{"compound": "Ta8Nb2C5", "space_group": "P-1, #2", "system": "Mn_Ta (site 1 of 4), 1 in 16", "method": "HSE06", "near-Fermi-level density of states (DOS, window half-width ≈ 0.4 eV) [states/eV per atom]": 0.225, "DOS spin polarization near EF [%]": 16.14, "cell spin magnetic moment [Bohr magnetons]": 3.31, "maximum local spin moment [Bohr magnetons]": 3.726}
{"compound": "HfTiV2Se8", "system": "sheet", "method": "HSE06", "near-Fermi-level density of states (DOS, window half-width ≈ 0.4 eV) [states/eV per atom]": 0.211, "DOS spin polarization near EF [%]": 51.07, "maximum local spin moment [Bohr magnetons]": 1.557}
{"compound": "V4In2CN", "space_group": "P-3m1, #164", "method": "HSEsol", "near-Fermi-level density of states (DOS, window half-width ≈ 0.4 eV) [states/eV per atom]": 0.492}
{"compound": "AlB2-type YbB2", "system": "V_Yb⁰, 54-atom cell", "method": "PBEsol", "remark": "doubtful: the average over energy may be far from the value at the Fermi level itself, and can even change the other way", "near-Fermi-level density of states (DOS, window half-width ≈ 0.4 eV) [states/eV per atom]": 2.845}
{"compound": "Hf2ZnC", "space_group": "P21/m, #11", "method": "r2SCAN", "near-Fermi-level density of states (DOS, window half-width ≈ 0.4 eV) [states/eV per atom]": 0.385}
{"compound": "TiMoTe4", "space_group": "P-3m1, #164", "system": "Se_Te (site 1 of 4), 1 in 24", "method": "HSE06", "near-Fermi-level density of states (DOS, window half-width ≈ 0.4 eV) [states/eV per atom]": 0.134}
{"compound": "Pt2S3", "space_group": "R-3m, #166", "system": "V_S⁰ (site 3 of 3), 40-atom cell", "method": "HSE06", "remark": "doubtful: the average over energy may be far from the value at the Fermi level itself, and can even change the other way", "near-Fermi-level density of states (DOS, window half-width ≈ 0.4 eV) [states/eV per atom]": 0.110}
{"compound": "HfTa2NbC4", "space_group": "Pmm2", "system": "Sn substituting for Ta (site 2 of 2), 1 in 8", "method": "WC", "near-Fermi-level density of states (DOS, window half-width ≈ 0.4 eV) [states/eV per atom]": 0.296}
{"compound": "Sc2TiSnN", "space_group": "P4/mmm, #123", "system": "P_N, 1 in 6", "method": "PBEsol", "near-Fermi-level density of states (DOS, window half-width ≈ 0.4 eV) [states/eV per atom]": 0.828}
{"compound": "Y4ScS4", "space_group": "I4/m, #87", "system": "In_Sc, 1 in 4", "method": "r2SCAN", "near-Fermi-level density of states (DOS, window half-width ≈ 0.4 eV) [states/eV per atom]": 0.503}
{"compound": "Ta2MoGa2", "space_group": "P4/mbm, #127", "method": "AM05", "near-Fermi-level density of states (DOS, window half-width ≈ 0.4 eV) [states/eV per atom]": 0.381}
{"compound": "La4SbAs2Te", "space_group": "P2/m, #10", "system": "V_Sb⁰, 32-atom cell", "method": "HSE06", "near-Fermi-level density of states (DOS, window half-width ≈ 0.4 eV) [states/eV per atom]": 0.354}
{"compound": "Cu4O3", "space_group": "I41/amd, #141", "system": "N_O (site 1 of 2), 8.33% N", "method": "PBEsol", "near-Fermi-level density of states (DOS, window half-width ≈ 0.4 eV) [states/eV per atom]": 0.399, "DOS spin polarization near EF [%]": -0.34, "cell spin magnetic moment [Bohr magnetons]": 2.237, "maximum local spin moment [Bohr magnetons]": 0.320}
{"compound": "Y2IrPdC", "space_group": "P4/mmm, #123", "method": "AM05", "near-Fermi-level density of states (DOS, window half-width ≈ 0.4 eV) [states/eV per atom]": 0.417}
{"compound": "tetragonal Pt3Al", "space_group": "P4/mbm, #127", "system": "Nb_Pt (site 3 of 3), 1 in 24", "method": "r2SCAN", "near-Fermi-level density of states (DOS, window half-width ≈ 0.4 eV) [states/eV per atom]": 0.418}
{"compound": "Mg4La2IrCu", "space_group": "Amm2, #38", "system": "V_Mg⁰ (next to 2 Cu, 1 Ir, 5 La and 4 Mg), 24-atom cell", "method": "sX-LDA", "near-Fermi-level density of states (DOS, window half-width ≈ 0.4 eV) [states/eV per atom]": 0.572}